compound & symmetry & case & method & remark & result \\
\hline
gas-phase ligand exchange between WH$_2$Cl$_4$ and SiH$_4$ to form WH$_3$Cl$_3$ and SiH$_3$Cl & - & - & ωB97M-V//ωB97X-D3(BJ) & - & κ$_{Eck}$ at 100 °C for the highest-lying TS 1; κ$_{Eck}$ at 200 °C for the highest-lying TS 1; κ$_{Eck}$ at 300 °C for the highest-lying TS 1; κ$_{Eck}$ at 400 °C for the highest-lying TS 1 \\
the reaction (CH3)2NNH2* → CH3N(CH2)NH2* + H* on Ru(0001) precovered with 2.0 CH2CHCHCH2 per nm² & - & 1.02 nm² cell & RPBE//rev-vdW-DF2 & any barrier to entering the layer is left out & apparent activation barrier, referenced to the gas-phase reactant 0.98 eV \\
hexagonal boron nitride & - & B-site C next to a N vacancy defect (CB–VN), at the experimental lattice constant, q = 0, point group Cs & HSE & - & mean C–N distance (defect C to 2 N neighbours) 1.380 Å \\
polar orthorhombic (Pca21) HfO$_2$ with Al on 3.12% of the cation sites and H on 1.56% of the anion sites & - & σ = 0, Hf$_{31}$AlO$_{63}$H SQS (one configuration), lowest path found for P reversal of 32 f.u., no constraint on the path & HSE06 on r²SCAN+rVV10 geometries & - & computed band gap E$_g$ (at the transition state) 6.21 eV \\
aqueous cleavage of the Si-Si bond of SiH2(NH2)-SiH3 (a cluster model of silicon-rich nitride) by F⁻ & - & 3 extra explicit H2O, [etchant] = 1 M, associative alternative to the lowest pathway found & DLPNO-CCSD(T)/CBS//B3LYP-D4 plus ωB97M-V/SMD solvation & this method missed its lab check; rough, as a constrained structure stands in for a saddle & Gibbs energy of activation at 25 °C taken as the largest increase from the reactants or any preceding minimum 79.4 kJ/mol \\
wurtzite AlN & P63mc & Ca on Al's site next to Si on Al's site, charge +1, spin 1/2, about C1 symmetry, nucleus: Al with 4 N at 1.86 to 1.90 Å, 1.9 Å from the atom with the most spin, the lower in isotropic coupling's size of 2 such & HSE & the isotropic part lacks core polarization & smallest-magnitude principal value of the ²⁷Al hyperfine tensor -25.6 MHz; ²⁷Al principal hyperfine constant A$_{ii}$ (middle in magnitude) -27.7 MHz; ²⁷Al principal hyperfine constant A$_{ii}$ (largest in magnitude) -28.5 MHz \\
otherwise hydrogen-terminated Si(110) surface & - & band of the Si-H stretch of SiH bonded to Si (one mode per cell) at the reacting site after the step SiH3* → SiH* + H2(g) (at two bonded surface atoms (Si-SiH3 and Si-H)), 1.3 nm² surface cell & r²SCAN+rVV10 & not checked against measurements; the product may have lower forms & I$_{IR}$ per cell (E ⊥ surface) 7.5 km/mol \\
SiCl$_2$F* dissociation to SiClF* + Cl* on the CoSi$_2$(110) surface exposing both Co and Si & - & - & harmonic transition-state theory on rev-vdW-DF2 & this method missed its lab check on barriers & log10(k$_f$/s⁻¹) at 200 °C 10.9; log10(k$_f$/s⁻¹) at 300 °C 11.2; log10(k$_f$/s⁻¹) at 400 °C 11.4; log10 of the backward rate constant in site⁻¹ s⁻¹ at 300 °C and unit coverages 11.6 \\
SiH$_2$Cl$_2$* → SiHCl$_2$* + H* over Si-terminated NbSi$_2$(10$\bar{1}$2) in the presence of 7.8 CH$_3$O per nm² & - & supercell area of 1.53 nm² & rev-vdW-DF2 & the saddle has no imaginary mode on a rigid slab; the surface itself rearranges; the layer rearranges into a higher form than its reference, and a lower one may exist & breaking Si-H bond distance at the TS 1.88 Å; net QTAIM charge on the adsorbate in the transition state -0.78 e; zero-point energy correction to the forward activation energy -0.07 eV \\
surface-hydroxylated (0001) α-Al$_2$O$_3$ (areal density of bridging OH = 15.3 nm⁻²) & - & Ti atom (in ClTi; bonded to Cl, and to 3 O of the surface) of the adsorbed product of the step O-H* + (O)2TiCl2* → (O)3TiCl* + HCl (earlier: TiCl4 binds at O-H and loses Cl as HCl, then the grafted group loses Cl as HCl to another O-H), surface concentration Γ = 0.73 nm⁻² & PBEsol ΔSCF on r²SCAN+rVV10 geometries & not checked against measurements; the product may have lower forms; less sure, as electrons probably drifted into a level that the hole pulls down; less sure for a transition metal in a compound & XPS chemical shift of Ti 2p3/2 vs. Ti bonded to 4 Cl in TiCl$_4$(g) -3.69 eV \\
a-In-Zn-O (cation ratio In:Zn = 5:1) & - & O atom (bonded to 4 In at 2.10 to 2.17 Å), quenched structure 3, no defects & r²SCAN with semicore states & such values missed their lab check; a learned potential made the glass & ¹⁷O C_Q 2.02 MHz \\
reaction Rh(acac)(cod)* + O* → Rh(acac)* + cyclo[CH(O)CH2CH2CHCHCH2CH2CH]* on Rh(111) precovered with 7.6 O per nm² & - & 1.57 nm² cell, acac: acetylacetonate, cod: 1,5-cyclooctadiene & harmonic transition-state theory on optB88-vdW//rev-vdW-DF2 & the same calculation in rev-vdW-DF2 missed its lab check on clean surfaces' barriers; the layer rearranges into a higher form than its reference, and a lower one may exist; the layer has a lower arrangement that the search missed; the barrier may be too high, as the path starts above the reactants' lowest state; the search may have missed a lower arrangement of the layer; the barrier may be too low, as DFT didn't follow the whole path; DFT didn't follow the whole path; may be too fast, as any rise to the separated fragments isn't counted & log10 of the forward rate constant in s⁻¹ at 200 °C, per site at unit coverages -30.2; log10 of the forward rate constant in s⁻¹ at 300 °C, per site at unit coverages -22.9; log10 of the forward rate constant in s⁻¹ at 400 °C, per site at unit coverages -17.8 \\
a Si dangling bond (backed by two N and one O) near the interface of Si2N2O on Si(001) & - & 3.4 Å into the amorphous Si2N2O from interface 2, total charge 0, reaction: Si• + HF → Si-F + H & r²SCAN & one path at one site in one model; the released atom ends up bonded, not free; an end point may not be fully relaxed; not checked against measurements & FS energy referenced to the separated reactants, neutral dangling bond and gas-phase HF -1.04 eV \\
gas-phase abstraction Rh(EtCp)(CO)2 + NH$_2$ → Rh(cyclo[C(CH$_2$CH$_2$)CHCHCHCH])(CO)$_2$ + NH$_3$ & - & - & ωB97X-D3(BJ) & - & ΔS of reaction at 1 bar and 298 K 7.5 J/(mol K); ZPE contribution to the enthalpy of reaction 0.0 kJ/mol \\
hexagonal lanthana & P$\bar{3}$m1, trigonal & La-site Ge next to a La vacancy defect (GeLa–VLa), charge -1, spin 1/2, about C1 symmetry, nucleus: La with 7 O at 2.35 to 2.69 Å, 2.69 Å from the atom with the most spin & r²SCAN on HSE06 geometries & this charge is never the stable one; the isotropic part lacks core polarization & A$_{iso}$(¹³⁹La) -13.4 MHz; anisotropic ¹³⁹La hyperfine coupling constant b (A∥ = a + 2b) -1.40 MHz \\
β-Si$_3$N$_4$(0001) with 6.0 NH$_2$/nm² and 6.0 NH/nm² & - & band of the Si-N stretch of NH bonded to Hf and Si (one mode per cell) at the reacting site before the step N-Hf(NH2)(NEtMe)2* + NH3 → N-Hf(NH2)2(NEtMe)* + HNEtMe (earlier: Hf(NEtMe)4 binds at N-H and loses NEtMe as HNEtMe, then NH3 replaces the grafted group's NEtMe with NH2, releasing HNEtMe), 1.5 nm² surface cell & rev-vdW-DF2 & such values missed their lab check in r2SCAN+rVV10 & wave number (harmonic) 863 1/cm \\
a shorted capacitor of wurtzite Zn0.67Mg0.33O (0001) between Zr(0001) electrodes & - & 8 cation planes thick, ordered alloy with zigzag chains of the rarer cation, hcp Zr strained to fit the film, single domain, at the interface that the polarization points away from & r²SCAN+rVV10 & not checked against measurements; an interface reacted & density of atomic contacts across the interface between film-side O and electrode-side Zr 55.1 per nm²; shortest O(film)–Zr(electrode) distance 2.16 Å; mean interfacial bond length between film O and electrode Zr 2.27 Å; density of atomic contacts across the interface between film-side Zn and electrode-side Zr 22.0 per nm²; shortest Zn(film)–Zr(electrode) distance 2.81 Å; mean interfacial bond length between film Zn and electrode Zr 2.94 Å \\
hydroxylated wurtzite ZnO(0001) (5.6 bridging OH/nm²) & - & surface O atom (bonded to H and Zn, and to In of the adsorbate; 0.6 Å above the adsorbate-free surface's top heavy atom) beside the adsorbed product of the step O-H* + InCp → O-In* + CpH, surface concentration Γ = 0.92 nm⁻² & r²SCAN+rVV10 & the slab has an unscreened polarization field; the product may have lower forms & oxygen–hydrogen bond length 0.96 Å; oxygen–zinc bond length 1.98 Å; O(surface)-In(adsorbate) bond distance 2.26 Å \\
perovskite SrTiO$_3$/SrZrO$_3$ (110) superlattice & - & layer thicknesses of 1 and 3 cation planes, no external stress, P21 phase, pseudocubic a ≤ b & PBEsol on r²SCAN+rVV10 geometries & this method missed its lab check & optical dielectric constant along the a axis 4.93; ε^∞_bb 4.92; high-frequency relative permittivity parallel to the c axis 4.75 \\
(01$\bar{1}$2) surface of α-AlF$_3$ at its hexacoordinate site & - & reaction Al(C2H5)2* + F* + Zn(C2H5)2(g) → Al(C2H5)3* + ZnF(C2H5)(g) at a top Al atom (originally bonded to 6 F), 1.92 nm² supercell & ωB97M-V//r²SCAN+rVV10 & not checked against measurements; a state may be metastable & reaction energy of the ligand's uptake 1.95 eV \\
4H-silicon carbide & - & C-site F next to C-site P (FC–PC), 4H polytype, charge +1, spin 1/2, on the quasi-cubic site of C and the quasi-cubic site of C, about C1 symmetry, nucleus: F with 1 Si at 1.63 Å, part of the defect, 2.23 Å from the atom with the most spin & PBEsol on HSE06 geometries & - & N↑ − N↓ in the atom's Voronoi cell 0.054 electrons \\
decomposition of SiH$_2$I$_2$* to SiHI$_2$* + H* over silicon-terminated Mo$_3$Si(110) with preadsorbed iodine (5.9 atoms/nm²) & - & supercell area of 1.35 nm² & harmonic transition-state theory on rev-vdW-DF2 & this method missed its lab check on clean surfaces' barriers; the layer rearranges into a higher form than its reference, and a lower one may exist & log10(k$_f$/s⁻¹) at 200 °C 2.4; log10(k$_f$/s⁻¹) at 300 °C 4.1; log10(k$_f$/s⁻¹) at 400 °C 5.3; log10 of the backward rate constant in site⁻¹ s⁻¹ at 300 °C and unit coverages 10.1 \\
a-In-Ga-O (cation ratio In:Ga = 1:2) & - & In atom (bonded to 6 O; 2.80 Å from the defect) at interstitial H (charge +1; as a hydroxyl; nearest metals Ga at 2.4 Å, Ga at 2.5 Å, In at 2.5 Å, Ga at 2.6 Å and In at 2.8 Å) & HSE06 on r²SCAN geometries & such values missed their lab check, which had only other elements; a learned potential made the glass & ¹¹⁵In C_Q 248 MHz \\
a free-standing (-111) film of 6 cation layers cut from monoclinic (P21/c) ZrO2 & - & with 2 H2O taken up on each face, doped with 2 Al for Zr and 1 O vacancy per 44 Å² cell, dopants in the second cation layer & one-shot HSE06 on r²SCAN+rVV10 orbitals and geometries & not checked against measurements; sensitive to the arrangement of H; the k-mesh can miss a band edge & IE (dopant-side face) 6.92 eV; ionisation energy of the far face 7.24 eV; electron affinity (E$_{vac}$ − E$_C$), near-dopant face 1.52 eV; E$_{EA}$ at the face opposite the dopant side 1.84 eV; computed band gap E$_g$ (counting any surface states) 5.40 eV \\